Simulation summary

β-Si3N4(0001) with 6.0 OH and 6.0 NH per nm², carrying the product of Mo(CO)6 → Mo(CO)5* + CO, reaction Mo(CO)5* + H2 → Mo(CO)4(H2)* + CO, in-plane cell area 1.50 nm²; r2SCAN+rVV10 (remark: not checked against measurements; the ligand could probably leave far faster unaided; the slab has a lower form); activation energy Ea referenced to the adsorbed state: 1.25 eV; TS energy relative to separated reactants: 1.17 eV
α-quartz SiO₂(0001) with a surface F density of 9.7 nm⁻², etch step (*O)2SiF2 + HF(g) + HF(g) → (*O)SiF3 + *OH + HF(g) (HF breaking the Si-O back bond, with a second HF as the proton's relay), A_cell = 1.44 nm²; RPBE//r2SCAN+rVV10 (remark: r2SCAN+rVV10 missed its lab check on barriers); forward barrier from the adsorbed state: 1.36 eV; barrier height relative to the separated reactants: 1.25 eV; reverse barrier height measured from the adsorbed product state: 0.97 eV
amorphous InGaZnO₄ with a surface OH density of 6.9 nm⁻², reaction O-H* + BCl3 → O-BCl2* + HCl (first ligand exchange), A_cell = 1.16 nm²; rev-vdW-DF2//r2SCAN+rVV10 (remark: r2SCAN+rVV10 missed its lab check on barriers; a higher saddle may lie on the way; one patch of a glass that a learned potential made; other bonds change too; the products lie above the transition state; the saddle covers only part of the step); forward barrier from the adsorbed state: 0.80 eV; ETS relative to the separated reactants: -1.30 eV; effective barrier with desorption included (largest climb from any state to a later one along the reaction path): 1.19 eV
hydroxylated monoclinic ZrO2(-111), with 4.5 bridging OH per nm², reaction HfI4 → HfI3* + I*, 1.33 nm² cell; r2SCAN+rVV10 (remark: this method missed its lab check on barriers; includes a rearrangement of the surface); activation energy Ea referenced to the adsorbed state: 0.47 eV